DFT results

Formula	Space group	Case	Theory	Remark	Result
supported Ni cluster of 4 atoms on α-SiO₂(101) (cristobalite) with 4.9 single SiOH/nm²	-	lowest-energy isomer identified, without surface reaction	r2SCAN+rVV10	this method missed its lab check; may include a change of the surface itself; rests on an intact structure that is metastable against reacting with the surface	per-atom dissociation energy of the supported cluster into isolated adatoms 1.22 eV; detachment energy of one atom to an isolated adatom 1.97 eV; E_form per atom (vs. bulk metal) 2.45 eV; energy released per atom on forming the adsorbed cluster from free gas-phase atoms (positive if exothermic) 2.40 eV; fragmentation energy, N → 2 + 2 atoms, both fragments adsorbed 2.23 eV
SiHCl₃* dissociation to SiHCl₂* + Cl* at the (111) surface of rhodium	-	-	rev-vdW-DF2	not checked against measurements	reaction energy E_rxn, non-interacting separate adsorbates -1.72 eV
amorphous mixed oxide of indium, gallium and zinc in the atomic proportions 2:3:1	-	In atom (bonded to 6 O; 3.90 Å from the defect) at interstitial H (charge -1; as H on metal; nearest metals In at 1.8 Å, In at 2.1 Å, Ga at 2.9 Å, In at 3.0 Å and Ga at 3.4 Å)	LAK on r2SCAN geometries	such values missed their lab check, which had only other elements; a learned potential made the glass; usually not the lowest form at this charge; the sign means little, as η is near 1	¹¹⁵In quadrupolar coupling constant C_Q -229 MHz
an extra Li atom in organosilicate glass (SiCOH) with one methyl group to three Si	-	charge +1, mean over cells' lowest sites	r2SCAN meta-GGA	this method missed its lab check; the glass is a bond-switching model	nearest-neighbour distance from Li 1.96 Å
gas-phase dissociation AlMe(NCO)⁺ → Al(NCO)⁺ + CH3	-	-	ωB97M-V//ωB97X-D3(BJ)	not checked against measurements	dissociation energy (T = 0 K) 3.90 eV
Pb₂ZrTiO₆	#160	Ru substitutional on Ti	G₀W₀@r2SCAN + r2SCAN relaxation energies	less sure for a partly filled d or f shell; the host's gap is unsure; a doubtful quasiparticle; not converged with the cell's size; not checked against measurements	double acceptor level (−2/−1) above E_v 3.14 eV
[Mn(NH₃)₄(H₂O)₂]2+ cation in aqueous media	-	octahedral coordination, spin sextet	B3LYP-D4/C-PCM with no outer waters	-	length of the O–H bond to the most positive H atom 0.970 Å; zero point energy E_ZP 516.5 kJ/mol; co-ordination number of the manganese centre 6
gas-phase dissociative electron attachment e⁻ + TeCl(SMe) → Te(SMe)⁻ + Cl	-	-	CCSD(T)//ωB97X-D3(BJ)	not checked against measurements	thermodynamic energy threshold E_thr at 0 K 0.61 eV
HCOO adsorbed on Ir(111) with an F precoverage of 11.6 nm⁻²	-	periodic surface cell of 1.03 square nanometres	optB88-vdW//rev-vdW-DF2	the same calculation in rev-vdW-DF2 missed its lab check on clean surfaces	ΔE_form with H₂O, CH₄ and H₂ gases as the energy reference 0.46 eV; adsorption energy difference from the bare surface (positive if weaker) -0.53 eV
the aqueous conversion of [In(C5H7O2)(OH)(H2O)3]⁺ (octahedral, singlet, ligand bound by 2 carbonyl O) to [In(C5H7O2)(OH)(H2O)4]⁺ (pentagonal bipyramidal, singlet, ligand bound by 2 carbonyl O)	-	balanced by liquid water; ligand, in any protonation state: acetylacetonate	r2SCAN-D4/SMD//B3LYP-D4 with no outer waters	not checked against measurements	Gibbs energy change under standard-state conditions at 25 °C 14.5 kJ/mol
NbAs	#109	freestanding NW (wire axis ∥ [110], D = 0.8 nm), 14 atoms/cell, cell formula Nb₇As₇, 300 K, I ∥ wire axis	PBEsol on rescaled r2SCAN geometries	not checked against measurements; partly reconstructed from the ideal cut	G_ball 2.17 G₀; specific ballistic conductance G_b/A 0.338 ×10¹⁵ S/m²; ballistic G/A as a fraction of the bulk value 5.49; fraction of bulk conductivity at the same constant scattering time 3.56
monoclinic ZrO₂	-	defect pair of a Cl substitutional on O and the O self-interstitial, charge -1, on the O site with 3 Zr at 2.05 to 2.16 Å, atom: Zr with 6 O at 2.07 to 2.19 Å and 1 Cl at 2.49 Å, 2.3 Å from the defect	r2SCAN ΔSCF	such values missed their lab check, which had only other elements	Zr 3d core-electron binding energy shift (ΔCEBE) relative to the pristine lattice -0.03 eV; initial-state contribution to the Zr 3d core-level shift relative to the perfect crystal 0.07 eV; core-hole screening component of the zirconium 3d XPS chemical shift vs. the defect-free crystal -0.10 eV
GaAs	#216	ordered Ge-for-Ga substitution (1 per 8 Ga sites), cell formula Ga₇GeAs₈, SG F4̄3m, charge 0	RPBE	-	average lattice parameter a referred to the host unit cell 5.846 Å
pristine W(110)	-	tetrakis(ethylmethylamido)hafnium adsorbed on a full inhibitor layer of acetylacetone (enol) (bound by Hacac → C5H7O2* + ½ H2; 2.7 per nm²), supercell area 1.48 nm², p_gas = 10 Pa	transition-state theory on optB88-vdW//r2SCAN+rVV10	not checked against measurements; with estimated vibrations	common logarithm of the fraction of sites occupied by the intact molecule at equilibrium at 250 °C, disregarding reactions -7.0
4H-SiC	-	defect pair of a Mg substitutional on Si and a Si-site vacancy, 4H polytype, charge +1, spin 3/2, on the quasi-cubic site of Si and the quasi-cubic site of Si, about C1 symmetry, nucleus: Si with 4 C at 1.86 to 1.88 Å, 1.86 Å from the atom with the most spin	HSE06 hybrid DFT	a state with opposed spins is lower; the ground state is unsure	Voronoi atomic spin population ρ 0.014 electrons; spin-up minus spin-down s occupation in the atom's PAW sphere -0.003 electrons; PAW-sphere p spin population of the atom -0.007 electrons; d-projected spin magnetization within the atom's PAW sphere 0.012 electrons
amorphous InGaZnO4	-	O atom (neighbours Ga at 1.84 Å (which has 4 O), Ga at 1.93 Å (4 O), Zn at 2.11 Å (5 O), In at 2.39 Å (4 O); 2.43 Å from the defect) at an O vacancy holding one H (charge +1; as H on metal; the missing O was bonded to 3 In and 1 Ga; nearest metals In at 1.9 Å, In at 2.1 Å, Ga at 2.4 Å, In at 2.4 Å and Ga at 3.3 Å)	LAK on r2SCAN geometries	such values missed their lab check; a learned potential made the glass; includes a lasting rearrangement of the glass	electric quadrupole coupling constant C_Q of the O-17 nucleus -3.20 MHz; electric-field-gradient (EFG) asymmetry η 0.41